Simulation summary

an intermediate of the gas-phase protolysis Rh(hfac)(CO)2 + N2H4 → Rh(NH2NH)(CO)2 + Hhfac, singlet, whose only reacting bonds are the old H-N and the new Rh-N; Hhfac: hexafluoroacetylacetone (enol), hfac: hexafluoroacetylacetonate by ωB97X-D3(BJ) → Rh-O distance (bond that the reaction breaks) 3.79 Å, Rh-O Mayer bond order (bond that the reaction breaks) 0.00, H-N distance (bond that the reaction breaks) 1.07 Å, H-N Mayer bond order (bond that the reaction breaks) 0.84, Rh-N distance (bond that the reaction forms) 2.05 Å, Rh-N Mayer bond order (bond that the reaction forms) 0.97